At the DFT-LDA level, a (110)-oriented TaWMo2 surface (space group P4/mmm) (4.5 Å film) shows a DOS near E_F (about ±0.2 eV) of 1.118 states/eV per atom.

According to PBEsol+SOC, a (11-20)-oriented GdZnPO surface (space group R-3m) (3.9 Å film) has a surface energy σ of 1.0 J/m2.

At the HISS level, a (101)-oriented Cr2CoB2 surface (space group P4/mbm) (9.1 Å film) shows a net spin moment of 1.2 Bohr magnetons per atom.

At the DFT (PBEsol) level, Sb substituting for Pd (10-fold site) in Pd3S (space group Cmcm) (8.33% Sb) shows a DOS near E_F (about ±0.4 eV) of 0.546 states/eV per atom.